Computed values

r²SCAN predicts that a (110)-oriented spinel Rh2CdO4 surface (half a plane of Rh termination above O) has a work function φ of 4.95 eV.